First-principles data

Ta3W2Mo (space group Cmmm, orthorhombic), (100) plane strained biaxially by +1%, remaining dimensions unchanged by r2SCAN => mean distance to the closest neighbouring atom 2.805 Å, shortest bond length from W to its first coordination sphere 2.806 Å, longest W bond length in the first coordination shell 2.825 Å
InAl5PSb5 (space group P3m1, trigonal) by PBEsol => computed E_g 0.0 eV